According to r2SCAN, W at the coincidence-site interface formed by joining Cu(111) to Ti(0001) (energetically preferred site, coverage of one solute per 0.66 nm², surface cells matched 4:3, misorientation 30°, Ti in-plane strains -0.6% and -0.6%) (remark: an idealized interface, with no sites tried inside the Ti) has a solute-to-nearest-Ti distance for the W solute of 2.48 Å, a solute-to-nearest-Cu distance for the W solute of 2.53 Å, a Hirshfeld magnetic moment on the W solute atom of 0.00 Bohr magnetons and a Voronoi cell volume of the W solute of 13.3 Å³.